Simulation summary

We ran DFT (PBE) on YZnNi4 in Cmmm and found that its density of states within about 0.2 eV of the Fermi level is 0.663 states/eV per atom.
We ran DFT (PBE) on CoCuAl₂ in Fm3̄m, #225 and found that its density of states within about 0.2 eV of the Fermi level is 0.539 states/eV per atom, its mean Fermi velocity is 5.366 10⁵ m/s, its Drude plasma energy (mean over directions) is 6.062 eV and its resistivity times mean free path, ρλ (mean over directions) is 8.032 10⁻¹⁶ Ω m².